First-principles data

unsupported 6-cation-layer ZrO2 (101) slab cleaved from the tetragonal P42/nmc phase, indexed on a 3.6 × 3.6 × 5.2 Å cell, 1×2 cell, bare by r2SCAN+rVV10 (remark: not checked against measurements; the k-mesh can miss a band edge) → electron affinity (EA) based on the bulk conduction band edge, averaged over the top and bottom surfaces 2.95 eV
bare TiN(100), ordered monolayer of the phosphonic acid C12H27O3P (R-PO(OH)2 → RPO3* + H2, R = dodecyl), 3.2 molecules per nm², 2 per cell by r2SCAN+rVV10 on rev-vdW-DF2 geometries (remark: not checked against measurements) → monolayer formation energy per molecule from the uncoated substrate and the vapor (negative values favorable) -4.30 eV, Φ_bare 2.79 eV
dried amorphous SiO2, with strained, exposed Si and 1.4 free OH per nm², C atom (bonded to 3 H and Si; C-Si 1.87 Å; one of 5 alike) of intact adsorbed SiMe3(NHSiMe3), coverage 0.69 per nm² by HSE06 ΔSCF on r2SCAN+rVV10 geometries (remark: its lab check passed, but had no case like this; one small patch, and a learned potential made the glass; the surface is metastable, as it has a lower form) → C 1s binding energy (referenced to the vacuum level of the adsorbate-free surface, calibrated to one measured line) 290.62 eV
wurtzite-structure Al0.83Sc0.17N with 16.7% of its cation sites occupied by Y, stress-free, one quasi-random Al32Sc8Y8N48 cell, uniform polarization reversal through the layered hexagonal structure by PBEsol (remark: the same calculation in r2SCAN+rVV10 missed its lab check; real films switch at far lower fields) → intrinsic E_c from the steepest slope of the path (forward) 14.1 MV/cm, ideal coercive field from the steepest point of the switching energy profile, backward 16.2 MV/cm
the reaction C2H2* + O* → CHC* + OH* on Ru(10-15) by rev-vdW-DF2 (remark: this method missed its lab check) → reaction barrier referenced to the separately adsorbed reactants 1.55 eV
the gas-phase dissociative electron attachment e⁻ + SiHF → SiF + H⁻ by CCSD(T)//ωB97X-D3(BJ) (remark: not checked against measurements) → thermochemical onset at 0 K 2.44 eV
isolated neutral He–O atom pair, lowest electronic state found, the interaction energy over the bare nuclei's repulsion by scalar-relativistic r2SCAN (remark: not checked against measurements) → screening function φ(0.05 Å) 0.745, screening function φ(0.07 Å) 0.673, screening function φ(0.1 Å) 0.586, screening function φ(0.125 Å) 0.526, screening function φ(0.15 Å) 0.472, screening function φ(0.2 Å) 0.378
ZnGaInO4 [#10], W_In-v_In complex, with its cations ordered, in its lowest form at each charge by HSE06 (remark: not checked against measurements) → change in defect formation energy at -1.5% volumetric strain under hydrostatic deformation, charge state 0 4 meV, change in defect formation energy at +1.5% volumetric strain under hydrostatic deformation, charge state 0 -21 meV, E_form(ε_biax = -2%) − E_form(ε_biax = 0), (001) plane, q = 0 -434 meV, E_form(ε_biax = +2%) − E_form(ε_biax = 0), (001) plane, q = 0 300 meV, formation energy relative to the unstrained crystal at -1% strain under [100] uniaxial stress, defect charge 0 -53 meV, formation energy relative to the unstrained crystal at +1% strain under [100] uniaxial stress, defect charge 0 42 meV